DFT results

Within r2SCAN+rVV10, CaPb$_{2}$MgTe$_{2}$O$_{12}$ [Cmm2] is found to have a modulus of rigidity of 63 GPa and a Young's modulus (Y) of 166 GPa.

Within DFT (PBEsol), Hf6ReZn5 [Cmmm] is found to have a bulk modulus B of 138 GPa.

KAg2SbO4 [P4122] was studied in HSE06 hybrid DFT, where its calculated bandgap energy equals 1.67 eV.

PbGe7O16 [P2] was studied in HSE06 hybrid DFT, where its crystallographic density D$_{x}$ equals 4.14 g/cm3 and its energy relative to competing phases equals 72 meV per atom.

Within r2SCAN+rVV10, Cs$_{2}$Th$_{2}$As$_{3}$ [R$\bar{3}$m] is found to have an energy barrier for interlayer sliding of 0.03 meV/Å^2 and an interlayer sliding barrier (at the harder gap if there are two) of 0.03 meV/Å^2.

Within r2SCAN meta-GGA, KGe2TaO7 [P-31c] is found to have a formation energy from the elements of -2.29 eV per atom.

Within r2SCAN meta-GGA, Hg$_{3}$Ga$_{2}$S$_{6}$ [P2$_{1}$] is found to have a cell volume per atom of 24.1 Å^3/atom.

An interstitial hydrogen atom in ZrVZn$_{4}$ [F$\bar{4}$3m] was studied in r2SCAN meta-GGA, where its binding energy (BE) of one additional H atom equals -0.19 eV, its ΔV$_{rel}$(H_i) equals 2.4 Å3, its change in total cell magnetisation on addition of one hydrogen atom equals -1.05 μ_B and its decrease in total magnetic moment on adding one H atom equals 1.05 μ_B.

Within r2SCAN meta-GGA, Li$_{3}$V(SO$_{4}$)$_{3}$ [P$\bar{1}$] (remark: the magnetic order is undecided) is found to have a maximum magnetic moment on an individual atom of 1.56 μ_B, a magnetic polarization J of 0.10 T and a lowest energy among non-FM spin configurations, referenced to FM of 0.0 meV per magnetic atom.

SrMg$_{2}$N$_{2}$ [C2/m] was studied in r2SCAN meta-GGA, where its formation energy from the elements equals -0.85 eV per atom.

Within HSE06 hybrid DFT, CuPt-ordered Ga2AsP [R3m] is found to have a calculated E$_{g}$^dir of 1.86 eV and a calculated band gap with SOC of 1.76 eV. In the lab, GaP0.5As0.5 (alloy, F-43m) shows a smallest direct gap of 2.04 eV (polycrystal, 1e+17 carriers per cm³, 300 K, electroreflectance) and a band gap of 2.05 eV.

Within r2SCAN meta-GGA, open-framework silicon (Si24) is found to have a crystallographic density D$_{x}$ of 2.15 g/cm3, an energy relative to competing phases of 110 meV per atom and a cohesive energy of the solid of 4.56 eV per atom. In experiments on it, the density is 2.163 g/cm³ (Si24). In experiments on Si (Fd-3m), the cohesive energy is 450 kJ/mol, or 4.66 eV per atom (heat of vaporisation).

Within r2SCAN+rVV10, a (010)-oriented Zn$_{2}$SnGeN$_{4}$ surface [Pmn2$_{1}$] is found to have a surface formation energy of 1.33 J/m^2.

LiZnAsS$_{4}$ [I$\bar{4}$] was studied in r2SCAN meta-GGA, where its cell volume per atom equals 22.3 Å^3/atom.

Within r2SCAN meta-GGA, Nb$_{6}$In$_{3}$C$_{4}$ [P6$_{3}$/mmc] is found to have a cell volume per atom of 15.0 Å^3/atom.

CoPd$_{2}$ [P$\bar{3}$m1] was studied in r2SCAN meta-GGA, where its net magnetization equals 0.91 μ_B/atom.